compound, space group, system, functional, remark, electron effective mass [m_0]
SnHfSi2O8, Imm2, +0.8% biaxial strain in the (001) plane, r²SCAN, -, 0.35
CsLiTa2O6, R3m, -, GGA-PBE, "doubtful: the k-points may have missed a band edge, or a crossing of bands", 1.01
monoclinic ordered Ge0.25Si0.75, "Cm, monoclinic", -, GLLB-SC, doubtful, 0.28
trigonal ordered PtS1.5Se0.5, "P3m1, trigonal", lattice parameters set to Sn2S3Se values, r2SCAN+rVV10, -, 0.57
tetragonal HfZrGe2O8, "I-4, tetragonal", "ε_[110] = -0.5%, uniaxial", GGA-PBE, doubtful, 0.81
alpha-quartz beryllium fluoride, "P3_121, trigonal", -, GGA-PBEsol, -, 0.66
ZrSiO4, Cmmm, at 6 GPa, GGA-PBE, -, 0.58
tetragonal BaCaMoWO8, "I-4, tetragonal", -, GGA-PBEsol, -, 2.27
monoclinic InGaO3, "Cm, monoclinic", "ε_[010] = +0.75%, uniaxial", GGA-PBEsol, -, 0.19
monoclinic ordered In0.5Ga0.5N, "Cm, monoclinic", shear strain of +3.6% between the [100] and [010] directions, PBE+D3(BJ), -, 0.06
monoclinic ordered GaP0.375As0.625, "P2, monoclinic", -, LAK, doubtful, 0.19
orthorhombic ordered Hf0.75Ti0.25O2, "C222, orthorhombic", biaxially strained by +1% in the (001) plane, GGA-PBE, -, 1.04
rhombohedral AlBN2, "R3m, rhombohedral", -, SCAN, -, 0.42
orthorhombic Sr4ZrTi3O12, "Pmmm, orthorhombic", at a pressure of 6 GPa, GGA-PBEsol, -, 0.58
tetragonal Sc3Y2N5, "I4/mmm, tetragonal", -, r²SCAN, doubtful, 0.22
tetragonal AlGa2As3, "I-4m2, tetragonal", lattice parameters set to AlGa2P3 values, r²SCAN, doubtful, 0.32